Calculated properties

Within RPBE on rescaled r²SCAN geometries, a free-standing 0.49 nm diameter [100] nanowire of TaP (I41md) (4 atoms per unit cell, composition Ta2P2) (remark: not checked against measurements) is found to have an excess energy over the bulk crystal (0 K) of 1.619 eV/atom and an excess energy per nominal surface area (0 K) of 1.99 J/m².
Within scalar-relativistic r²SCAN, a free pair of neutral scandium and palladium atoms (lowest state identified, negative values mean the palladium end is negative) is found to have a dipole moment (0.6 Å apart) of -3.88 D, a dipole moment (0.7 Å apart) of -2.44 D, a dipole moment (0.8 Å apart) of -2.49 D, a dipole moment (0.9 Å apart) of -3.15 D, a dipole moment (1 Å apart) of -3.86 D and a dipole moment (1.1 Å apart) of -4.31 D.
amorphous InGaZnO4 of low density (5.53 g/cm³) was studied in r²SCAN (remark: a learned potential made the glass), where its mean In-O bond length equals 2.172 Å, its mean Ga-O bond length equals 1.875 Å, its mean Zn-O bond length equals 2.007 Å, its mean coordination number of In equals 5.40, its mean coordination number of Ga equals 4.18 and its mean coordination number of Zn equals 4.15.
Within r²SCAN-D4//ωB97X-D3(BJ), the gas-phase ion-pair formation e⁻ + Hf(NMe2)3(OiPr) → Hf(NMe2)3⁺ + OiPr⁻ + e⁻ (remark: not checked against measurements) is found to have a thermochemical threshold energy at 0 K of 8.72 eV.
Within ωB97M-V without VV10//ωB97X-D3(BJ), gaseous TaCl4(NC4H8) (name: tetrachloro(pyrrolidino)tantalum) (remark: not checked against measurements) is found to have a mean static electronic polarizability of 23.2 Å³.
Within r²SCAN with semicore states, an O atom (bonded to 3 Zn at 1.86 to 1.92 Å) (the higher in coupling of 2 such) in amorphous In-Ga-Zn oxide (In:Ga:Zn = 1:3:6) (defect-free, quenched sample 1) (remark: such values missed their lab check; a learned potential made the glass) is found to have a quadrupole coupling C_Q of ¹⁷O of 4.51 MHz.
H2* dissociation to 2 H* on PF3/Rh(111) at a coverage of 3.0 PF3/nm² (in-plane cell area 1.01 nm²) was studied in optB88-vdW//rev-vdW-DF2 (remark: the same calculation in rev-vdW-DF2 missed its lab check on clean surfaces' barriers; it may split as it lands), where its activation barrier from the adsorbed reactant equals 0.03 eV.
Within ωB97X-D3(BJ), the reactant complex of the gas-phase ligand exchange Rh(C2H4)2(acac) + BH3 → RhH(C2H4)2 + BH2OC(CH3)(CHC(CH3)(O)) (singlet; acac: acetylacetonate) is found to have a Rh-O distance (bond that the reaction breaks) of 2.14 Å, a Rh-O Mayer bond order (bond that the reaction breaks) of 0.60, a B-H distance (bond that the reaction breaks) of 1.24 Å, a B-H Mayer bond order (bond that the reaction breaks) of 0.84, a Rh-H distance (bond that the reaction forms) of 2.08 Å and a Rh-H Mayer bond order (bond that the reaction forms) of 0.13.
Within PBEsol, La2Ni5B4 (C2/m) (r2SCAN-relaxed structure, b < c < a) is found to have a product ρλ of resistivity and mean free path (constant mean free path, from the conductivity's mean over directions) of 19.8 ×10⁻¹⁶ Ω m².
The reaction Ti(acac)2* + F* + Sn(acac)2(g) → Ti(acac)3* + SnF(acac)(g) at a top Ti atom (originally bonded to 4 O and 2 F) on fluorinated anatase TiO2 (101) slab with 10.3 F atoms per square nanometre (surface area of 1.16 nm² per cell) was studied in RPBE//r²SCAN+rVV10 (remark: not checked against measurements; a state may be metastable; crowded by its periodic images), where its reaction energy of the ligand's uptake equals 1.29 eV.
Within PBE0-D3(BJ)//ωB97X-D3(BJ), the gas-phase dissociation W(CO)5(NCMe) → W(CO)5 + MeCN (NCMe: acetonitrile) (remark: not checked against measurements) is found to have a bond dissociation energy at 0 K of 1.55 eV.
Au_4 on clean TiC(100) (adsorbed without reacting with the surface) was studied in RPBE (remark: the same calculation in r2SCAN+rVV10 missed its lab check), where its energy of the heaped or upright form less the flat-lying form equals -0.84 eV.
gaseous RhOI2⁺ (triplet, rearranged, cation of: diiodooxorhodium) was studied in ωB97X-D3(BJ), where its Hirshfeld charge on the Rh atom equals 0.52 e, its Hirshfeld charge on the O atom equals -0.15 e, its least positive Hirshfeld charge on one I atom equals 0.29 e, its most positive Hirshfeld charge on one I atom equals 0.34 e, its Hirshfeld spin population on the Rh atom equals 1.06 and its Hirshfeld spin population on the O atom equals 0.92.
A free-standing 1.1 nm thick (100) film of Mo (Im-3m) (7 atomic layers, with 10.1 Cl atoms/nm² adsorbed in an ordered layer on the top face, 300 K, current along [011]) was studied in r²SCAN (remark: not checked against measurements; its moments are unsure; the adsorbed atoms are so close that they probably repel and overlap; a lower magnetic state may have been missed), where its ballistic conductance per width equals 11.6 G₀/nm, its ballistic conductance per cross-sectional area equals 0.814 ×10¹⁵ S/m², its ratio to the bulk's ballistic conductance per area equals 0.708 and its ratio to the bulk's conductivity (at the same constant relaxation time) equals 0.342.
Within rev-vdW-DF2//r²SCAN+rVV10, the reaction Mo(NtBu)2(NMe2)2 → Mo(NtBu)2(NMe2)* + NMe2* (Mo(NtBu)2(NMe2)2 = bis(tert-butylimido)bis(dimethylamido)molybdenum) at a full inhibitor layer of acetic acid (bound by AcOH → C2H3O2* + ½ H2; 5.6 per nm²), less one molecule per cell, on clean (100)-oriented TiN surface (A = 1.78 nm² per cell) (remark: not checked against measurements) is found to have a reaction energy (from the separated reactants to the adsorbed products) of 0.41 eV.
Within r²SCAN+rVV10, a freestanding (011)-oriented HfO2 thin film 8 cation layers thick, cut from the ferroelectric orthorhombic Pca2_1 phase (polarization axis c, +3% applied biaxial strain, 1 OH⁻ bound to the positively poled surface and as many H⁺ to the negatively poled one per 39 Å² cell) (remark: not checked against measurements) is found to have a mean bond length of O bound to 2 cations (at the polarization's negative face) of 2.07 Å, a mean Bader charge of O bound to 2 cations (at the polarization's negative face) of -1.32 e, a mean bond length of O bound to 3 cations (at the polarization's negative face) of 2.13 Å, a mean Bader charge of O bound to 3 cations (at the polarization's negative face) of -1.32 e, a mean bond length of OH bound to 2 cations (at the polarization's negative face) of 2.21 Å and a mean Bader charge of OH bound to 2 cations (at the polarization's negative face) of -0.71 e.